DFT results

alpha-quartz SiO₂ in P3₂21, no. 154, C-Zr pair (C_Si–Zr_Si), charge +1, spin 1/2, about C1 symmetry, nucleus: Si with 4 O at 1.60 to 1.68 Å, 1.68 Å from the atom with the most spin | r2SCAN on HSE06 geometries (remark: the isotropic part lacks core polarization) | isotropic HFCC of ²⁹Si 40.1 MHz | anisotropic part b of the silicon-29 hyperfine interaction (where A∥ = a + 2b) -0.75 MHz
IrCp(CO)2 adsorbed on Ir(111) precovered with 5.6 NH per nm², 1.61 nm² cell | rev-vdW-DF2 (remark: this method missed its lab check on clean surfaces; the layer rearranges into a lower form than its reference; the layer has a lower arrangement that the search missed; the search may have missed a lower arrangement of the layer) | chemisorption or physisorption energy (negative if bound) -2.45 eV
pristine Si(100) in the p(2×2) buckled-dimer reconstruction after an uptake of 6.8 HBr nm⁻², recoil ejection of H from the surface, individual trajectory of hydrogen recoiling perpendicularly outward from 1.61 Å below the slab's highest atom, initial kinetic energy 4.032 eV, 1 H–Si bond to the surface, 0 K, 1.18 nm² cell | r2SCAN molecular dynamics | change in potential energy ΔU at t = 1.96 fs 0.28 eV | change in potential energy ΔU at t = 4.07 fs 1.15 eV | change in potential energy ΔU at t = 6.18 fs 2.31 eV | change in potential energy ΔU at t = 9.93 fs 3.33 eV | change in potential energy ΔU at t = 16.17 fs 3.64 eV | change in potential energy ΔU at t = 24.35 fs 3.68 eV
C₂H₆ surface species on ScSi(010) with Sc and Si in the topmost layer (axis lengths c < a < b) | r2SCAN+rVV10//rev-vdW-DF2 (remark: the same calculation in rev-vdW-DF2 missed its lab check on binding energies) | harmonic-oscillator adsorption free energy at 10 Pa, 200 °C 0.61 eV | harmonic-oscillator adsorption free energy at 10 Pa, 300 °C 0.81 eV | harmonic-oscillator adsorption free energy at 10 Pa, 400 °C 1.01 eV
m-HfO₂(-111), bare before treatment, with S on O sites at 0.8 nm⁻², recoil ejection of S from the surface, outermost surface S, 3-fold coordinated to Hf, kicked straight out along the normal, lateral cell area 1.31 nm², 0 K | DFT-r2SCAN (remark: not checked against measurements) | ΔE for removal of neutral S to infinity (all atoms frozen) 7.88 eV
Zn2SnO4 (P4122) with Ti on 6.25% of the Zn sites (1.5×10²¹ cm⁻³), periodic array of neutral dopants, site beside 6 O, at the undoped r2SCAN lattice, site symmetry 2, no spin-orbit coupling | HSE06 on r2SCAN geometries (remark: not checked against measurements) | EF − EC (undoped host with the same number of electrons in jellium) 1.439 eV
bare Co(0001), Cl atom (bonded to 3 Co of the surface; one of 4 alike) of reacted GeCl4 (split into Ge (on Co) and 4 × Cl (on Co)), coverage 1.19 per nm² | r2SCAN+rVV10 (remark: other products may be lower) | d_min(Cl_ads–Co_surf) 2.31 angstrom | longest Cl–Co bond length to the surface 2.37 angstrom | z − z(top heavy atom of the adsorbate-free surface) 1.9 angstrom
aqueous conversion of [Zr(C3H4O3)(H2O)6]²⁺ (square antiprismatic, singlet, ligand bound by 1 alcohol O and 1 carboxyl O) to [Zr(C3H5O3)(OH)(H2O)4]²⁺ (pentagonal bipyramidal, singlet, ligand bound by 1 alcohol OH and 1 carboxyl O, protonated at coordinated alcohol O), balanced by liquid water; ligand, in any protonation state: L-lactate | LC-ωPBE-D3(BJ)/SMD//B3LYP-D4 with no outer waters (remark: not checked against measurements) | ΔG° at 25 °C -8.3 kJ/mol
the aqueous cleavage of the Si-C bond of Si(OH)2-CH2 in the ring Si(OH)2CH2(SiH2CH2) (a cluster model of SiC or SiCO) by HF, 3 further explicit waters, etchant at 1 mol/L, associative path | r2SCAN-D4/SMD//B3LYP-D4 (remark: this method missed its lab check) | reactant-complex free energy at 25 °C, referenced to the free reactants 17.2 kJ/mol | Gibbs free energy of the first transition state (Si-F bond formation and H transfer) relative to the separated reactants at 25 °C 58.2 kJ/mol | G_rel of the intermediate (adduct, 25 °C, separated reactants as reference) 54.7 kJ/mol | free energy of the second transition state (Si–C bond breaking, 2 hydrogen transfers) with respect to the isolated reactants at 25 °C 83.9 kJ/mol | free energy of the product complex with respect to the isolated reactants at 25 °C -171.1 kJ/mol
Ru(acac) adsorbed on Al-terminated RuAl(100) precovered with 13.6 O per nm², 1.61 nm² cell, acac: acetylacetonate | rev-vdW-DF2 (remark: the surface itself rearranges; the layer rearranges into a lower form than its reference; an adsorbed atom has sunk below the surface; the layer has a lower arrangement that the search missed; the search may have missed a lower arrangement of the layer; may include a further rebuilding of the surface) | net Bader charge of the adsorbate -0.83 e | adsorption-induced work function shift Δφ -0.75 eV | harmonic ν_max of the adsorbate 3101 cm⁻¹
zero-bias junction of FE Hf₀.₅Zr₀.₅O₂(001) (Pca2_1) with O-terminated IrO₂(100) on both sides, 8 cation planes thick, ordered alloy, rutile IrO2 strained to fit the film, abrupt single-domain model, polarization counted from cubic fluorite, with 1/2 N added for each outermost cation at its top interface, polarized toward the top interface | r2SCAN+rVV10 (remark: not checked against measurements) | out-of-plane E-field in the film (negative if depolarizing) -4.6 MV/cm
4H-SiC, Mg-F pair (Mg_Si–Fᵢ), 4H polytype, charge 0, Cs symmetry, local vibrational mode: the 4th highest of 6, mostly of atoms other than the defect's F and Mg, in a phonon gap | DFT-r2SCAN (remark: its lab check passed, but had no case like this) | harmonic isotopic frequency shift on replacing ²⁴Mg with ²⁶Mg at the defect's Mg site -1.0 cm⁻¹
amorphous In-Ga-Zn oxide (In:Ga:Zn = 3:1:1), Zn atom (neighbours O at 1.89, 1.95 and 1.99 Å; H at 1.76 Å; nearest metal Zn at 2.77 Å; 1.76 Å from the defect) at an O vacancy with one H 3.6 Å away (charge -1; as H on metal; the missing O was bonded to 2 In and 1 Zn; the metals nearest to the vacant site are In at 1.6 Å, In at 2.1 Å, In at 2.2 Å, Zn at 2.6 Å and Zn at 3.1 Å) | HSE06 ΔSCF on r2SCAN geometries (remark: not checked against measurements; a learned potential made the glass; it may ionize in a larger cell; metals trap two of the electrons, and in HSE06 such forms are almost never as stable as charge +1; without the cell's charged background, about 0.2 eV higher per unit of positive charge) | XPS chemical shift ΔEb of the Zn 2p level relative to its mean in the defect-free film 0.90 eV
sinoite (Si₂N₂O), substitutional Mn impurity at the Si site, total spin moment of 4 μB in the -1 charge state and 5 μB in the -2 charge state | HISS (remark: such values missed their lab check) | vertical emission energy for radiative capture of an electron by the defect in charge state -1 2.18 eV | E_opt (vertical), electron photoionization to the conduction band from charge -2 4.47 eV | Eem for hole capture at q = -2 (vertical, if radiative) 2.96 eV | E_abs for hole photoemission to the valence band from q = -1 (vertical) 5.25 eV
interstitial Sb atom in sp²-bonded a-BN, in the +3 charge state, mean over the most stable site of each cell | DFT-r2SCAN (remark: this method missed its lab check; the glass is a bond-switching model) | nearest-neighbor distance of Sb 2.03 angstrom
single Pd adatom on bare CoSi2(111), ending in a Si-Co-Si trilayer | transition-state theory on RPBE with r2SCAN+rVV10's prefactor (remark: the same calculation in r2SCAN+rVV10 missed its lab check on barriers) | single-path hopping rate in the most favorable direction at 25 °C 0.0040 s⁻¹ | single-path hopping rate in the most favorable direction at 100 °C 4.4 s⁻¹ | single-path hopping rate in the most favorable direction at 250 °C 13000 s⁻¹ | single-path hopping rate in the most favorable direction at 400 °C 1.1e+06 s⁻¹
protonolysis reaction SiI₃CH₃(g) + HI(g) → SiI₄(g) + CH₄(g) | ωB97M-V//ωB97X-D3(BJ) | reaction enthalpy ΔHr (298 K) -53.6 kJ/mol | reaction Gibbs energy ΔrG at 100 °C and 1 bar -44.7 kJ/mol | reaction Gibbs energy ΔrG at 200 °C and 1 bar -41.5 kJ/mol | reaction Gibbs energy ΔrG at 300 °C and 1 bar -38.0 kJ/mol | reaction Gibbs energy ΔrG at 400 °C and 1 bar -34.2 kJ/mol
clean anatase TiO₂(101), N atom (bonded to 3 Si) of intact adsorbed trisilylamine, at a coverage of 0.86/nm² | r2SCAN+rVV10 (remark: at best metastable, as a reacted form is lower) | N-Si bond length (min) 1.73 angstrom | largest bond length d(N–Si) 1.75 angstrom | z − z(top heavy atom of the adsorbate-free surface) 2.4 angstrom
monoclinic ZrO2 in P21/c, Cl on O's site next to N on O's site, charge +3, spin 1/2, on the O site with 3 Zr at a mean 2.09 Å and the O site with 3 Zr at a mean 2.09 Å, about C1 symmetry, nucleus: O with 3 Zr at 2.07 to 2.14 Å, 2.7 Å from the atom with the most spin | r2SCAN on HSE06 geometries (remark: in a test radical the isotropic part was over 25% off the all-electron value) | a_iso(¹⁷O) -10.9 MHz | electron–nuclear dipolar coupling constant T for ¹⁷O (A∥ = A_iso + 2T) -5.58 MHz
O₂(ads) → 2 O(ads) on Rh(100) | optB88-vdW//rev-vdW-DF2 (remark: not checked against measurements) | surface reaction energy ΔE, each adsorbate in its own cell -2.43 eV
clean (100) surface of copper, surface Cu atom (bonded to 8 Cu, and to Cl of the adsorbate; level with the adsorbate-free surface's top heavy atom; one of 8 alike) beside reacted Cl2 (split into 2 × Cl (on Cu)), at a coverage of 0.99/nm² | r2SCAN ΔSCF on r2SCAN+rVV10 geometries (remark: other products may be lower) | Cu 2p3/2 binding energy (referenced to the Fermi level, calibrated to one measured line) 932.54 eV | Cu 2p3/2 binding energy shift relative to the substrate peak -0.26 eV | Cu 2p3/2 initial-state shift vs. the substrate line -0.58 eV | final-state component of the Cu 2p3/2 CLS (referenced to the substrate line) 0.32 eV
bare cubic TaN(100), distorted, C atom (bonded to 3 H and Ga) of intact adsorbed GaMe3, coverage 0.65 per nm² | RPBE ΔSCF on r2SCAN+rVV10 geometries (remark: its lab check passed, but had no case like this; the thin slab distorts; the surface is metastable, as it has a lower form; the slab is probably too thin, so it may be 0.4 eV off) | C 1s binding energy (referenced to the Fermi level, calibrated to one measured line) 284.52 eV
vacancy on the Ga site near the interface of SiO₂ on both polar surfaces of Al₀.₂₅Ga₀.₇₅N, 0.8 Å into the Al0.25Ga0.75N from interface 1, the metal face, (0001), of Al0.25Ga0.75N against SiO2, at a site bonded to 3 N + 1 O | DFT-HSE06 (remark: one site in one model; a metastable level; includes a wider rearrangement of the stack; not converged with the cell's size; this method missed its lab check; includes rebonding) | vertical CTL from q = -2 to q = -1 with respect to the Al₀.₂₅Ga₀.₇₅N VBM 1.29 eV | structural relaxation energy after vertical charging, q = -2 to q = -1 0.89 eV | configuration-coordinate difference ΔQ between the -1 and -2 charge states 30.5 amu^½ Å
one rhodium atom incorporated at the ruthenium lattice site 2.2 Å below the ruthenium/silicon-terminated (110) surface of RuSi with the CsCl-type structure | rev-vdW-DF2 (remark: this method missed its lab check on pure metals) | reaction energy ΔE for host + Rh(s) → Rh-substituted host + Ru(s) -0.28 eV | segregation energy relative to the equivalent site 4.2 Å below the surface (negative if this site is favored) -0.17 eV